DFT results

HSE gives Ga₄Al₃InAs₆Sb₂ (space group No. 8) a mean electron mass of 0.09 electron masses.